Computed values

Task: estimate the r2SCAN shifted to the HSE06 gap + spin-orbit coupling result for NaCa2AcO4 (I4/mmm).
Answer: onset of direct absorption at 1 per μm 5.17 eV, calculated onset above band gap 1.18 eV, onset of direct absorption at 10 per μm 5.96 eV, direct absorption at 589 nm 0.00 per μm and efficiency of an ideal solar cell 0.5 μm thick by direct absorption 0.0 %

Q: What does r2SCAN+rVV10 shifted to the HSE06 gap give for C13H14ClN3O3 (P-1)?
A: The onset of direct absorption at 1 per μm is 4.39 eV, the calculated onset above band gap is 0.01 eV, the onset of direct absorption at 10 per μm is 4.42 eV, the direct absorption at 589 nm is 0.00 per μm and the efficiency of an ideal solar cell 0.5 μm thick by direct absorption is 0.0 %.

Task: estimate the r2SCAN+U+rVV10 shifted to the HSE06 gap result for C4H14N2O10Te2V2 (P-1).
Answer: onset of direct absorption at 1 per μm 4.24 eV, calculated onset above band gap 0.06 eV, onset of direct absorption at 10 per μm 4.29 eV, direct absorption at 589 nm 0.00 per μm and efficiency of an ideal solar cell 0.5 μm thick by direct absorption 0.0 %

Q: What does r2SCAN+rVV10 shifted to the HSE06 gap give for HfMo2O8 (P-3m1)?
A: The onset of direct absorption at 1 per μm is 4.89 eV, the calculated onset above band gap is 0.10 eV, the onset of direct absorption at 10 per μm is 5.21 eV, the direct absorption at 589 nm is 0.00 per μm and the efficiency of an ideal solar cell 0.5 μm thick by direct absorption is 0.0 %.